Calculated properties

r2SCAN + T-matrix gives Fe on Si's site in 3C-SiC (space group F-43m) (charge -1, 5 unpaired electrons) (remark: not checked against measurements; the defect's scattering is probably a little low; a weak resonance can come from the cell's size; leaves out scattering by the defect's spin or reorientation) a ν_res for phonon scattering of 6.2 THz.